DFT results

With HSE06, we obtain for interstitial N neighboring interstitial N in wurtzite AlN (charge +1, spin 1/2, about C1 symmetry, nucleus: Al with 4 N at 1.85 to 1.88 Å, 2.91 Å from the atom with the most spin) (remark: the isotropic part lacks core polarization) an isotropic component of the aluminum-27 hyperfine interaction of 17.0 MHz and an axial part b of the aluminum-27 hyperfine interaction (A∥ = A_iso + 2b) of 2.16 MHz. With HSE06, we obtain for Al-site Mg neighboring O-site N in α-Al2O3 (R-3c, #167) (charge 0, spin 1, about C1 symmetry, nucleus: Al with 5 O at 1.84 to 1.97 Å and 1 N at 1.91 Å, 1.91 Å from the atom with the most spin) (remark: the isotropic part lacks core polarization) an isotropic component of the aluminum-27 hyperfine interaction of -20.0 MHz and an axial part b of the aluminum-27 hyperfine interaction (A∥ = A_iso + 2b) of 1.39 MHz.